Simulation summary

1. an adlayer of MoCp on Si-terminated Mo5Si3(110), 1.01 nm² cell: rev-vdW-DF2 work function of the adsorbate-covered surface at 1.0 per nm² 4.37 eV, mean Bader charge per adsorbate at 1.0 per nm² 0.24 e, work function of the adsorbate-covered surface at 2.0 per nm² 4.11 eV, mean Bader charge per adsorbate at 2.0 per nm² 0.20 e, work function of the adsorbate-covered surface at 3.0 per nm² 3.98 eV, mean Bader charge per adsorbate at 3.0 per nm² 0.14 e
2. an adlayer of CN on Al/Cu-terminated θ-CuAl2(101), 1.41 nm² cell: rev-vdW-DF2 (remark: the surface itself rearranges; at best metastable in rev-vdW-DF2; may be far too high, as forms that rebuild the surface were set aside) work function of the adsorbate-covered surface at 7.8 per nm² 5.88 eV, mean Bader charge per adsorbate at 7.8 per nm² -0.97 e, work function of the adsorbate-covered surface at 8.5 per nm² 6.00 eV, mean Bader charge per adsorbate at 8.5 per nm² -0.97 e